Relaxed structures from a DFT study of Ru(EtCp)2 adsorbed on Si0.5Ge0.5(100)-(2×1), with one Cl on each dimer atom

They can include metastable forms and reference structures, such as a clean host or a free molecule. Learned potentials proposed many of the starting structures, and made any amorphous part.

A slab (C14Cl8Ge28H34RuSi28), relaxed in r2SCAN+rVV10 with the first 32 atoms held:
113
Lattice="11.0667 0 0 0 11.0667 0 0 0 35" pbc="T T F"
H 3.596 0.844 5.008
H 9.13 0.837 5.006
H 4.705 1.918 5.013
H 10.255 1.961 5.027
H 0.814 3.579 5.035
H 6.37 3.603 5.013
H 1.926 4.693 5.019
H 7.489 4.716 5.039
H 9.122 6.337 5.039
H 3.593 6.367 5
H 4.722 7.495 5.027
H 10.248 7.492 5.04
H 0.82 9.111 5.042
H 6.348 9.117 5.04
H 1.931 10.231 5.012
H 7.464 10.232 5.009
Ge 2.767 0 5.954
Ge 8.3 0 5.954
Si 0 2.767 5.954
Ge 5.533 2.767 5.954
Ge 2.767 5.533 5.954
Si 8.3 5.533 5.954
Si 0 8.3 5.954
Si 5.533 8.3 5.954
Si 1.383 1.383 7.337
Ge 6.917 1.383 7.337
Si 4.15 4.15 7.337
Ge 9.683 4.15 7.337
Si 1.383 6.917 7.337
Si 6.917 6.917 7.337
Ge 4.15 9.683 7.337
Ge 9.683 9.683 7.337
Si 2.725 2.805 8.668
Si 0.046 5.514 8.697
Ge 5.537 5.532 8.717
Ge 2.753 8.281 8.734
Si 8.258 8.302 8.682
Si 5.545 11.048 8.709
Ge 0.001 0.044 8.757
Ge 8.331 2.743 8.779
Ge 4.112 1.382 9.988
Ge 9.661 6.898 9.987
Si 1.364 4.125 10.12
Si 6.937 4.162 10.061
Si 1.401 9.702 10.057
Si 9.714 1.401 10.215
Ge 4.162 6.923 10.207
Ge 6.904 9.667 10.156
Ge 5.538 2.771 11.368
Si 8.281 5.54 11.372
Ge 11.058 8.321 11.363
Si 2.766 11.057 11.376
Si 0.033 2.765 11.566
Ge 2.726 5.493 11.587
Si 5.534 8.309 11.626
Ge 8.337 11.063 11.613
Si 1.43 1.296 12.827
Si 6.968 6.848 12.838
Si 4.101 9.769 12.846
Ge 6.831 1.414 12.931
Ge 4.215 4.098 12.927
Ge 9.653 4.229 12.862
Ge 1.295 6.963 12.921
Si 9.775 9.628 12.888
Si 5.01 0.445 14.131
Ge 3.269 2.182 14.111
Ge 7.757 3.33 14.129
Si 6.035 5.096 14.108
Si 10.545 6.039 14.146
Ge 8.812 7.781 14.077
Ge 2.248 8.88 14.095
Si 0.478 10.605 14.082
Cl 11.039 0.059 16
Cl 5.55 5.626 16.028
Cl 2.722 2.68 16.145
Cl 10.993 5.551 16.082
Cl 8.242 8.339 16.092
Cl 2.767 8.401 16.143
Cl 5.481 10.996 16.057
Cl 8.246 2.868 16.186
H 8.169 10.983 17.145
H 5.645 8.191 17.425
H 7.688 6.572 18.241
C 8.168 11.032 18.221
C 5.606 8.382 18.487
H 6.667 1.57 18.652
H 4.067 10.003 18.652
H 9.678 9.481 18.8
H 5.767 5.072 18.935
C 7.376 0.845 19.02
C 4.771 9.342 19.135
C 8.968 10.239 19.099
C 7.321 6.557 19.27
H 7.336 4.384 19.372
C 6.389 7.709 19.481
Ru 6.865 9.846 19.52
C 6.65 5.212 19.562
H 8.196 6.676 19.916
C 7.695 0.596 20.39
C 8.682 10.625 20.448
C 5.028 9.269 20.538
H 6.326 5.157 20.603
C 6.02 8.263 20.749
H 7.259 1.101 21.238
H 4.555 9.867 21.302
H 9.589 9.033 21.511
H 6.425 7.958 21.704
C 9.365 10.092 21.67
H 10.335 10.594 21.774
H 7.585 9.809 22.868
C 8.569 10.271 22.956
H 8.422 0.26 23.187
H 9.09 9.819 23.801

A slab (C14Cl8Ge28H34RuSi28), relaxed in r2SCAN+rVV10 with the first 32 atoms held:
113
Lattice="11.0667 0 0 0 11.0667 0 0 0 35" pbc="T T F"
H 3.596 0.844 5.008
H 9.13 0.837 5.006
H 4.705 1.918 5.013
H 10.255 1.961 5.027
H 0.814 3.579 5.035
H 6.37 3.603 5.013
H 1.926 4.693 5.019
H 7.489 4.716 5.039
H 9.122 6.337 5.039
H 3.593 6.367 5
H 4.722 7.495 5.027
H 10.248 7.492 5.04
H 0.82 9.111 5.042
H 6.348 9.117 5.04
H 1.931 10.231 5.012
H 7.464 10.232 5.009
Ge 2.767 0 5.954
Ge 8.3 0 5.954
Si 0 2.767 5.954
Ge 5.533 2.767 5.954
Ge 2.767 5.533 5.954
Si 8.3 5.533 5.954
Si 0 8.3 5.954
Si 5.533 8.3 5.954
Si 1.383 1.383 7.337
Ge 6.917 1.383 7.337
Si 4.15 4.15 7.337
Ge 9.683 4.15 7.337
Si 1.383 6.917 7.337
Si 6.917 6.917 7.337
Ge 4.15 9.683 7.337
Ge 9.683 9.683 7.337
Si 2.725 2.805 8.667
Si 0.047 5.514 8.697
Ge 5.537 5.533 8.716
Ge 2.753 8.28 8.736
Si 8.258 8.301 8.681
Si 5.545 11.047 8.71
Ge 0.002 0.043 8.756
Ge 8.331 2.743 8.78
Ge 4.112 1.382 9.986
Ge 9.66 6.898 9.987
Si 1.367 4.126 10.12
Si 6.937 4.165 10.061
Si 1.4 9.702 10.059
Si 9.716 1.4 10.214
Ge 4.164 6.922 10.209
Ge 6.903 9.662 10.155
Ge 5.535 2.775 11.364
Si 8.279 5.544 11.375
Ge 11.056 8.321 11.365
Si 2.766 11.057 11.377
Si 0.036 2.765 11.564
Ge 2.729 5.491 11.59
Si 5.537 8.304 11.631
Ge 8.339 11.057 11.608
Si 1.431 1.296 12.829
Si 4.101 9.766 12.845
Ge 6.832 1.411 12.915
Ge 4.218 4.097 12.934
Ge 9.658 4.23 12.855
Si 6.97 6.847 12.852
Ge 1.295 6.962 12.919
Si 9.772 9.625 12.892
Si 5.016 0.444 14.12
Ge 3.272 2.179 14.113
Ge 7.764 3.32 14.112
Si 6.042 5.087 14.12
Si 10.547 6.036 14.146
Ge 8.814 7.781 14.094
Ge 2.244 8.881 14.093
Si 0.474 10.607 14.081
Cl 11.034 0.057 16.001
Cl 5.514 10.998 16.04
Cl 11.008 5.537 16.076
Cl 5.577 5.591 16.052
Cl 8.271 8.336 16.117
Cl 2.758 8.404 16.142
Cl 2.74 2.666 16.154
Cl 8.281 2.837 16.158
H 5.608 8.373 17.16
H 8.131 0.161 17.393
H 6.117 1.777 18.243
C 5.621 8.345 18.236
C 8.185 11.025 18.452
H 9.732 9.407 18.577
H 7.118 6.738 18.679
H 4.127 9.917 18.802
H 8.019 3.272 19.009
C 6.416 7.474 19.042
C 4.836 9.16 19.107
C 9.035 10.062 19.078
C 6.472 1.765 19.276
H 6.436 3.935 19.431
C 7.415 0.619 19.464
Ru 6.948 9.547 19.497
C 7.126 3.108 19.614
H 5.591 1.621 19.909
C 6.118 7.754 20.41
C 5.143 8.804 20.46
C 8.8 10.122 20.485
C 7.806 0.054 20.721
H 7.426 3.14 20.664
H 2.486 8.648 21.193
H 9.288 9.519 21.235
H 6.554 7.265 21.269
H 4.252 10.408 21.527
H 7.409 0.339 21.685
C 4.481 9.35 21.683
C 3.197 8.588 22.019
H 3.408 7.533 22.2
H 5.176 9.298 22.525
H 2.718 8.999 22.91
